[r2SCAN] Ni5P2 (space group Ibam, orthorhombic): average QTAIM atomic volume of Ni = 9.8 Å³, average QTAIM atomic volume of P = 12.6 Å³
[r2SCAN] Y5AuZn2 (space group I4/mcm, tetragonal): interband part of Im ε(ω) at a photon energy of 3 eV = 6.3, interband part of Im ε(ω) at a photon energy of 5 eV = 6.4